Calculated properties

SrTiO₃ in non-crystalline form, reaction Ti-O + NH3 → Ti-NH2 + H-O of one molecule with one Ti-O bond, at one 1.77 Å bond between the attacked Ti (bonded to 5 O) and the leaving O (bonded to 1 Ti and 3 Sr, at 91°, 100° and 147° to the bond), selected for its low transition state; r2SCAN+rVV10 (remark: a learned potential made the glass; other bonds change too; the attacked bond doesn't fully break); zero-point correction to the transition-state energy (relative to the free gas and the empty glass): 0.01 eV; zero-point correction to the reaction energy (from the free gas and the empty glass): 0.09 eV
amorphous sp² network of BN, reaction B-N + HCl → B-Cl + H-N of one molecule with one B-N bond, one bond chosen for a low-lying TS, d(B–N) = 1.44 Å, ∠B–N–B = 106° and 112° from this bond, 3 N on the attacked B, 3 B on the leaving N; r2SCAN+rVV10 (remark: the glass is a bond-switching model; the highest of 2 saddles); zero-point correction to the transition-state energy (relative to the free gas and the empty glass): -0.02 eV